DFT results

tetragonal P42/nmc ZrO₂, -3% biaxial strain relative to the polar phase's (101) plane, lowest-energy orientation for this phase / DFT (LDA) (remark: the same calculation in r2SCAN+rVV10 missed its lab check) / energy relative to the polar o-phase (Pca2_1) film: -0.2 meV per formula unit
HfO₂ with the monoclinic P21/c structure, Sc acceptors on 6.25% of the cation sublattice, O-site vacancies (1.56%) providing charge compensation, lattice-matched to the polar phase's (111) plane under -1% biaxial strain, own minimum-energy orientation, cation disorder from a single Hf₃₀Sc₂O₆₃ SQS / DFT (LDA) (remark: not checked against measurements; the monoclinic phase is strongly distorted) / energy relative to the polar o-phase (Pca2_1) film: 35.9 meV per formula unit
tetragonal P42/nmc ZrO₂ with Ca substituting 6.25% of the cation sites and charge-compensating vacancies on 3.12% of the O sites, lattice-matched to the polar phase's (111) plane under 0% biaxial strain, own minimum-energy orientation, cation disorder from a single Zr₃₀Ca₂O₆₂ SQS / DFT-r2SCAN (remark: the same calculation in r2SCAN+rVV10 missed its lab check; the polar phase is strongly distorted; the tetragonal cell has distorted in this method) / energy relative to the polar o-phase (Pca2_1) film: -13.6 meV per formula unit
antipolar orthorhombic (Pbca) ZrO2 with uncompensated vacancies on 3.12% of the O sites, clamped to the polar phase's (001) plane at 0% biaxial strain, in its own lowest orientation, Zr32O62 cell / r²SCAN+rVV10 (remark: not checked against measurements) / energy relative to the polar o-phase (Pca2_1) film: -16.0 meV per formula unit
antipolar Pbca phase of HfO₂ with La substituted on 6.25% of the cation sites and 1.56% of the O sites vacant for charge compensation, lattice-matched to the polar phase's (111) plane under +1% biaxial strain, own minimum-energy orientation, cation disorder from a single Hf₃₀La₂O₆₃ SQS / r²SCAN+rVV10 (remark: not checked against measurements) / energy relative to the polar o-phase (Pca2_1) film: -11.9 meV per formula unit
antipolar orthorhombic (Pbca) ZrO2 with Nd on 6.25% of the cation sites and compensating vacancies on 1.56% of the O sites, clamped to the polar phase's (111) plane at -2% biaxial strain, in its own lowest orientation, one quasi-random Zr30Nd2O63 cell / DFT (LDA) (remark: not checked against measurements) / energy relative to the polar o-phase (Pca2_1) film: -3.9 meV per formula unit
polar orthorhombic (Pca21) Hf0.5Zr0.5O2, clamped to the polar phase's (101) plane at 0% biaxial strain, in its own lowest orientation, one quasi-random Hf16Zr16O64 cell / HSE06 on r²SCAN+rVV10 geometries (remark: not checked against measurements) / energy relative to the polar o-phase (Pca2_1) film: 0.0 meV per formula unit
tetragonal P42/nmc HfO₂ with Nd substituting 6.25% of the cation sites and charge-compensating vacancies on 1.56% of the O sites, lattice-matched to the polar phase's (001) plane under -2% biaxial strain, own minimum-energy orientation, cation disorder from a single Hf₃₀Nd₂O₆₃ SQS / DFT-PBEsol (remark: the same calculation in r2SCAN+rVV10 missed its lab check; the tetragonal cell is distorted, and is tetragonal only on average) / energy relative to the polar o-phase (Pca2_1) film: 29.1 meV per formula unit